Simulation summary

Within r2SCAN meta-GGA, CdBe2O3 (C2/c) is found to have a mass per unit volume of 5.41 g/cc, an E_hull (compound itself excluded from the hull) of 42 meV/atom and a cohesive energy (E_coh) of 5.23 eV atom⁻¹. trigonal MgScN (No. 156) was studied in r2SCAN meta-GGA, where its atomic volume equals 15 Å3/atom. orthorhombic NaAg(NO₃)F (No. 19) was studied in r2SCAN meta-GGA, where its mass per unit volume equals 3.80 g/cc, its E_hull (compound itself excluded from the hull) equals 27 meV/atom and its cohesive energy (E_coh) equals 3.62 eV atom⁻¹. orthorhombic MgAuO₂(NO₃) (No. 61) (spin-unpolarized) was studied in r2SCAN+rVV10, where its mass per unit volume equals 5.32 g/cc and its cohesive energy (E_coh) equals 4.07 eV atom⁻¹. herzenbergite (tin(II) sulfide) (spin-unpolarized) was studied in r2SCAN+rVV10, where its mass per unit volume equals 5.12 g/cc and its cohesive energy (E_coh) equals 3.78 eV atom⁻¹. In the lab, SnS (Pnma) shows a cohesive energy of 682 kJ/mol (heats of formation). In the lab, SnS (herzenbergite, Pnma) shows a density of 5.197 g/cm³ (calculated from X-ray cell). Within r2SCAN+D4, rhombohedral Bi₂GeSe₄ (No. 166) is found to have a mass per unit volume of 6.86 g/cc and an E_hull (compound itself excluded from the hull) of 34 meV/atom. AlB3C3 (Pnma) was studied in the RPA on formation and cohesion (on r2SCAN's orbitals), where its E_f (RPA) equals -0.04 eV atom⁻¹ and its atomisation energy per atom within the random phase approximation (RPA) equals 5.95 eV atom⁻¹. monoclinic BaMnSbSe₄ (No. 5) was studied in r2SCAN meta-GGA, where its mass per unit volume equals 4.79 g/cc, its E_hull (compound itself excluded from the hull) equals 62 meV/atom and its cohesive energy (E_coh) equals 3.60 eV atom⁻¹.